Computed values

## hydroxylated α-Al2O3(1-102), with 4.1 terminal OH and 4.1 bridging OH per nm², C atom (bonded to 3 H and C; 3.3 Å above the adsorbate-free surface's top heavy atom) of intact adsorbed acetylacetone (enol), coverage 0.82 per nm²
PBEsol ΔSCF on r2SCAN+rVV10 geometries results
remark: at best metastable, as a reacted form is lower
C 1s binding energy (referenced to the vacuum level of the adsorbate-free surface, calibrated to one measured line): 290.84 eV

## OH-terminated α-cristobalite SiO$_{2}$(101) bearing 4.9 single Si–OH groups per square nanometer, C atom (in C3H7O2V; bonded to H, O and 2 C) of the adsorbed product of the step O-VO(OiPr)2* + H → O-VO(OiPr)* + iPrOH (earlier: VO(OiPr)3 binds at O-H and loses OiPr as iPrOH), θ = 0.61 nm⁻²
HSE06 ΔSCF on r2SCAN+rVV10 geometries results
remark: its lab check passed, but had no case like this; the product may have lower forms
C 1s binding energy (referenced to the vacuum level of the adsorbate-free surface, calibrated to one measured line): 291.58 eV

## adsorbate-free β-Si$_{3}$N$_{4}$(0001), C atom (bonded to O and Mo; C-O 1.13 Å, C-Mo 2.14 Å) of intact adsorbed Mo(CO)6, θ = 0.67 nm⁻²
PBEsol ΔSCF on r2SCAN+rVV10 geometries results
remark: its lab check passed, but had no case like this; the surface is metastable, as it has a lower form; at best metastable, as a reacted form is lower; less sure, as electrons probably drifted into a level that the hole pulls down
C 1s binding energy (referenced to the vacuum level of the adsorbate-free surface, calibrated to one measured line): 293.14 eV

## fluorinated monoclinic HfO$_{2}$(001) surface with 7.6 bridging F atoms per nm², C atom (in C4F5; bonded to 2 C, and to O of the surface) of reacted hexafluorobutadiene (split into C4F5 (on Hf and O) and F (on Hf)), θ = 0.95 nm⁻²
HSE06 ΔSCF on r2SCAN+rVV10 geometries results
remark: its lab check passed, but had no case like this; one of several forms of this termination; the surface is metastable, as it has a lower form; other products may be lower
C 1s binding energy (referenced to the vacuum level of the adsorbate-free surface, calibrated to one measured line): 292.87 eV

## (2×2)-O/Ru(0001) (0.25 ML, hcp hollow), C atom (bonded to 2 H, N and C; one of 2 alike) of intact adsorbed SiH3(NEt2), θ = 0.99 nm⁻²
RPBE ΔSCF on r2SCAN+rVV10 geometries results
remark: its lab check passed, but had no case like this; at best metastable, as a reacted form is lower; the hole is probably overscreened in this small cell
C 1s core-level binding energy (CLBE, Fermi-level reference, aligned to one measured peak): 285.72 eV

## bare W(110), C atom (in C2H6N; bonded to 3 H and N; one of 4 alike) of the adsorbed product of the step Ti(NMe2)3* → Ti(NMe2)2* + NMe2* (earlier: Ti(NMe2)4 dissociates at its bond to NMe2), coverage 0.88 per nm²
RPBE ΔSCF on r2SCAN+rVV10 geometries results
remark: its lab check passed, but had no case like this; the product may have lower forms
C 1s core-level binding energy (CLBE, Fermi-level reference, aligned to one measured peak): 285.36 eV

## OH-terminated m-ZrO$_{2}$($\bar{1}$11) (4.5 bridging OH nm⁻²), C atom (bonded to 2 C and 2 Co) of intact adsorbed dicobalt hexacarbonyl tert-butylacetylene, θ = 0.75 nm⁻²
r2SCAN ΔSCF on r2SCAN+rVV10 geometries results
remark: its lab check passed, but had no case like this; at best metastable, as a reacted form is lower; less sure, as electrons probably drifted into a level that the hole pulls down
C 1s binding energy (referenced to the vacuum level of the adsorbate-free surface, calibrated to one measured line): 289.64 eV

## bare Mo(110), C atom (bonded to 3 H and N; one of 2 alike) of intact adsorbed SiH3(NMe2), coverage 0.89 per nm²
PBEsol ΔSCF on r2SCAN+rVV10 geometries results
remark: its lab check passed, but had no case like this; at best metastable, as a reacted form is lower
C 1s core-level binding energy (CLBE, Fermi-level reference, aligned to one measured peak): 285.42 eV

## clean (111) surface of copper, C atom (in CH3Al; bonded to 3 H and Al) of the adsorbed product of the step AlMe2* → AlMe* + Me* (earlier: AlMe3 monomer dissociates at its bond to Me), θ = 1.14 nm⁻²
PBEsol ΔSCF on r2SCAN+rVV10 geometries results
remark: its lab check passed, but had no case like this; the product may have lower forms; the hole is probably overscreened in this small cell
C 1s core-level binding energy (CLBE, Fermi-level reference, aligned to one measured peak): 283.95 eV

## (2×2)-O_fcc/Pt(111) at θ_O = 0.25, C atom (in C9H15Pt; bonded to 3 H and Pt; 4.4 Å above the adsorbate-free surface's top heavy atom; one of 2 alike) of the adsorbed product of the step Pt(MeCp)Me3 → C9H15Pt* + H* (Pt(MeCp)Me3 dissociates at a C-H bond of the ring's methyl), θ = 0.94 nm⁻²
r2SCAN ΔSCF on r2SCAN+rVV10 geometries results
remark: its lab check passed, but had no case like this; the program warned about the relaxation's electronic state; the product may have lower forms; a charge-transfer final state, so the main line may lie higher
C 1s core-level binding energy (CLBE, Fermi-level reference, aligned to one measured peak): 283.66 eV

## bare C54-TiSi2(001), C atom (bonded to 3 H and C; one of 4 alike) of intact adsorbed Si(OEt)4, coverage 0.64 per nm²
RPBE ΔSCF on r2SCAN+rVV10 geometries results
remark: its lab check passed, but had no case like this; the thin slab distorts; the surface is metastable, as it has a lower form
C 1s core-level binding energy (CLBE, Fermi-level reference, aligned to one measured peak): 285.19 eV